| compound | space group | case | theory | interatomic distance for the most elongated Mo–Mo neighbor pair under 12.5% tensile strain [Å] | interatomic distance for the most elongated Mo–Mo neighbor pair under 13.6% tensile strain [Å] | interatomic distance for the most elongated Mo–Mo neighbor pair under 15% tensile strain [Å] | interatomic distance for the most elongated Mo–Mo neighbor pair under 17.5% tensile strain [Å] |
|---|---|---|---|---|---|---|---|
| molybdenum | Im-3m | ordered alloy formed by replacing 1 out of every 16 Mo atoms with Al, charge-neutral Mo15Al cell with Pm-3m symmetry, uniaxial tensile loading along [100], all other stress components relaxed to zero | r²SCAN | 3.604 | 3.641 | 3.696 | 3.758 |